First-principles data

monoclinic NdNbO₄(2 2 1̄) slab in C2/c by r2SCAN meta-GGA -> surface energy 1.12 J/m2
CsPt2P2 in C2/m, (11-1) surface by r2SCAN meta-GGA -> surface energy 0.38 J/m2
orthorhombic NaPb₄S₅(0 1 1) slab in Immm by r2SCAN+rVV10 -> surface energy 0.48 J/m2
ZrPt8 in I4/mmm, (110) surface by r2SCAN meta-GGA -> surface energy 1.88 J/m2
AgAlSnSe4 in I-4, (211) surface by r2SCAN+rVV10 -> surface energy 0.59 J/m2
tetragonal Zr₂Co₂In(3 1 0) slab in P4/mbm by r2SCAN meta-GGA -> surface energy 1.82 J/m2
monoclinic Zn(N₃)₂(1 1 0) slab in C2, another cut by r2SCAN meta-GGA (remark: may be polar) -> surface energy 0.53 J/m2
cubic LiSn(1 0 0) slab in Fd3̄m by r2SCAN+rVV10 (remark: perhaps lowered by a distortion) -> surface energy 0.28 J/m2
cubic MgFeCr₄O₈(3 1 1) slab in F4̄3m by r2SCAN meta-GGA (remark: may be polar) -> surface energy 1.74 J/m2
hexagonal BaNbS₃(303̄1) slab in P6₃/mmc by r2SCAN meta-GGA -> surface energy 0.41 J/m2
Fe3Ni in Cmmm, (010) surface by r2SCAN meta-GGA -> surface energy 2.40 J/m2
monoclinic PdIn₆Sn₂(0 1 0) slab in C2 by r2SCAN+rVV10 -> surface energy 0.69 J/m2
orthorhombic Ba₂Ga₃Sn(1 1 0) slab in Fmmm by r2SCAN meta-GGA -> surface energy 0.73 J/m2
La2B3C2 in Cmmm, (111) surface by r2SCAN meta-GGA -> surface energy 0.97 J/m2
monoclinic Ho₂V₂C₃(1 0 1̄) slab in C2/m by r2SCAN meta-GGA -> surface energy 2.02 J/m2
double perovskite Sr₂YTaO₆(1 0 1̄) slab by r2SCAN meta-GGA -> surface energy 1.26 J/m2